rock salt BaS | DFT-HSE06 | calculated Eg (direct) 3.28 eV | calculated Eg^SOC 3.09 eV; vs observed: smallest direct gap 3.94 eV (NaCl structure, 2 K, at X), band gap 3.81 eV (NaCl type, single crystal, 2 K, indirect, X conduction band to Gamma valence band)
monoclinic ordered W₀.₅Mo₀.₅O₃ (P2₁) | DFT-HSE06 | calculated Eg (direct) 3.17 eV
sinoite (N₂OSi₂) | DFT-HSE06 | calculated Eg (direct) 6.58 eV | density 2.80 g/cc | ΔE vs. competing phases -28 meV per atom; vs observed: density 2.84 g/cm³ (sinoite)
monoclinic Al₂CdPoTe₃ (Cm) | HSE06+D3 | calculated Eg (direct) 1.89 eV | density 5.79 g/cc | ΔE vs. competing phases 13 meV per atom
rhombohedral CuOSeY (R3̄m) | DFT-HSE06 | calculated Eg (direct) 2.20 eV; vs observed: CuOSeY (P4/nmm): optical gap 2.58 eV (polycrystal, bulk sample)
monoclinic LuNaO₂ (C2) | DFT-HSE06 | calculated Eg (direct) 5.71 eV
orthorhombic AgNa₃S₂ (Ibam) | DFT-r2SCAN | calculated Eg (direct) 2.95 eV
tetragonal CaCl₆Cs₂Mg (P4/mmm) | DFT-HSE06 | calculated Eg (direct) 6.48 eV